Computed values

When cubic spinel CdCr2O4(210) is calculated with r²SCAN+U (remark: may be polar), the surface energy is 1.88 J/m2. We ran r2SCAN on Sr2GaTaO6(110) (space group I4/m) and found that its surface energy is 1.38 J/m2.